adsorbate-free Cu(100) surface, ordered monolayer of the phosphonic acid C12H27O3P (R-PO(OH)2 → RPO3* + H2, R = dodecyl), Γ = 5.26 molecules nm⁻², 2/cell
functional: r²SCAN+rVV10 on rev-vdW-DF2 geometries
remark: not checked against measurements
energy of reaction per attached molecule starting from the unfunctionalised substrate and the gas (negative if downhill): -1.72 eV
substrate workfunction (WF) before SAM deposition: 4.66 eV

bare α-Al2O3(0001), ordered monolayer of the carboxylic acid C13H26O2 (R-COOH → RCOO* + H*, R = dodecyl, H* on a surface anion), 2.56 molecules per nm², 1 per cell
functional: r²SCAN+rVV10 on rev-vdW-DF2 geometries
remark: not checked against measurements
energy of reaction per attached molecule starting from the unfunctionalised substrate and the gas (negative if downhill): -3.13 eV

bare Ru(0001), ordered monolayer of the phosphonic acid C6H7O3P (R-PO(OH)2 → RPO3H* + ½ H2, R = phenyl), 3.17 molecules per nm², 1 per cell
functional: rev-vdW-DF2
remark: not checked against measurements
energy of reaction per attached molecule starting from the unfunctionalised substrate and the gas (negative if downhill): -2.29 eV
energy change per unit area on reaction of the gas with the uncoated surface (negative if energy is released): -7.3 eV/nm²
substrate workfunction (WF) before SAM deposition: 5.38 eV

adsorbate-free Co(0001) surface, ordered monolayer of the thiol C2H6S (R-SH → RS* + ½ H2, R = ethyl), Γ = 5.44 molecules nm⁻², 2/cell
functional: optB88-vdW on rev-vdW-DF2 geometries
remark: not checked against measurements
energy of reaction per attached molecule starting from the unfunctionalised substrate and the gas (negative if downhill): -1.76 eV

unmodified WO3(001) in the monoclinic phase, ordered monolayer of the thiol C12H23F3S (R-SH → RS* + H*, R = 12,12,12-trifluorododecyl, H* on a surface anion), Γ = 3.69 molecules nm⁻², 2/cell
functional: optB88-vdW on rev-vdW-DF2 geometries
remark: not checked against measurements; protons moved, so the layer isn't quite the equation's product
energy of reaction per attached molecule starting from the unfunctionalised substrate and the gas (negative if downhill): -2.37 eV

low-cristobalite SiO2(101) with single (non-geminal) silanols at an areal density of 4.9 nm⁻², ordered monolayer of the silanetriol C7H10O3Si (O-H* + R-Si(OH)3 → O-Si(OH)2R* + H2O, R = benzyl), Γ = 2.45 molecules nm⁻², 1/cell
functional: BEEF-vdW on rev-vdW-DF2 geometries
remark: not checked against measurements; the silanes aren't cross-linked
energy of reaction per attached molecule starting from the unfunctionalised substrate and the gas (negative if downhill): -0.96 eV

bare anatase TiO2(101), ordered monolayer of the carboxylic acid C3H6O2 (R-COOH → RCOO* + H*, R = ethyl, H* on a surface anion), 5.17 molecules per nm², 2 per cell
functional: BEEF-vdW on rev-vdW-DF2 geometries
remark: not checked against measurements; protons moved, so the layer isn't quite the equation's product
energy of reaction per attached molecule starting from the unfunctionalised substrate and the gas (negative if downhill): -1.01 eV

adsorbate-free W(110) surface, ordered monolayer of the amine C8H19N (R-NH2 → RNH2*, R = octyl), Γ = 4.72 molecules nm⁻², 1/cell
functional: r²SCAN+rVV10 on rev-vdW-DF2 geometries
remark: not checked against measurements
energy of reaction per attached molecule starting from the unfunctionalised substrate and the gas (negative if downhill): -1.76 eV
substrate workfunction (WF) before SAM deposition: 5.02 eV

Si(111) with every atop Si site capped by one H atom, ordered monolayer of the alkene C12H7F17 (Si-H* + R-CH=CH2 → Si-CH2CH2R*, R = 1H,1H,2H,2H-perfluorodecyl), Γ = 3.13 molecules nm⁻², 2/cell
functional: BEEF-vdW on rev-vdW-DF2 geometries
remark: not checked against measurements
energy of reaction per attached molecule starting from the unfunctionalised substrate and the gas (negative if downhill): -2.06 eV

adsorbate-free Mo(110) surface, ordered monolayer of the alkyne C8H6 (R-C≡CH → RCC* + ½ H2, R = phenyl), Γ = 4.09 molecules nm⁻², 2/cell
functional: BEEF-vdW on rev-vdW-DF2 geometries
remark: not checked against measurements
energy of reaction per attached molecule starting from the unfunctionalised substrate and the gas (negative if downhill): -3.15 eV
substrate workfunction (WF) before SAM deposition: 4.79 eV

adsorbate-free TiN(100), ordered monolayer of the thiol C8H18S (R-SH → RS* + ½ H2, R = octyl), Γ = 4.48 molecules nm⁻², 2/cell
functional: r²SCAN+rVV10 on rev-vdW-DF2 geometries
remark: not checked against measurements
energy of reaction per attached molecule starting from the unfunctionalised substrate and the gas (negative if downhill): -1.94 eV
substrate workfunction (WF) before SAM deposition: 2.78 eV

adsorbate-free Ag(111) surface, ordered monolayer of the thiol C12H26S (R-SH → RS* + ½ H2, R = dodecyl), Γ = 3.97 molecules nm⁻², 2/cell
functional: BEEF-vdW on rev-vdW-DF2 geometries
remark: not checked against measurements; without the metal adatoms that real thiolates bind
energy of reaction per attached molecule starting from the unfunctionalised substrate and the gas (negative if downhill): -0.98 eV

unmodified HfO2(-111) in the monoclinic phase, ordered monolayer of the sulfonic acid C18H38O3S (R-SO3H → RSO3* + H*, R = octadecyl, H* on a surface anion), Γ = 2.29 molecules nm⁻², 1/cell
functional: optB88-vdW on rev-vdW-DF2 geometries
remark: not checked against measurements
energy of reaction per attached molecule starting from the unfunctionalised substrate and the gas (negative if downhill): -5.33 eV

adsorbate-free Au(111) surface, ordered monolayer of the phosphonic acid C12H27O3P (R-PO(OH)2 → RPO3H* + ½ H2, R = dodecyl), Γ = 3.43 molecules nm⁻², 1/cell
functional: rev-vdW-DF2
remark: not checked against measurements; without the herringbone reconstruction
energy of reaction per attached molecule starting from the unfunctionalised substrate and the gas (negative if downhill): -1.33 eV
energy change per unit area on reaction of the gas with the uncoated surface (negative if energy is released): -4.6 eV/nm²
substrate workfunction (WF) before SAM deposition: 5.46 eV

bare wurtzite ZnO(10-10), ordered monolayer of the phosphonic acid C18H39O3P (R-PO(OH)2 → RPO3H* + H*, R = octadecyl, H* on a surface anion), Γ = 2.39 molecules nm⁻², 2/cell
functional: rev-vdW-DF2
remark: not checked against measurements; protons moved, so the layer isn't quite the equation's product
energy of reaction per attached molecule starting from the unfunctionalised substrate and the gas (negative if downhill): -4.57 eV
energy change per unit area on reaction of the gas with the uncoated surface (negative if energy is released): -10.9 eV/nm²

bare Cu2O(111), ordered monolayer of the amine C10H6F17N (R-NH2 → RNH2*, R = 1H,1H,2H,2H-perfluorodecyl), 3.23 molecules per nm², 1 per cell
functional: rev-vdW-DF2
remark: not checked against measurements; a non-stoichiometric surface may be more stable; includes a rearrangement of the surface
energy of reaction per attached molecule starting from the unfunctionalised substrate and the gas (negative if downhill): -2.30 eV
energy change per unit area on reaction of the gas with the uncoated surface (negative if energy is released): -7.4 eV/nm²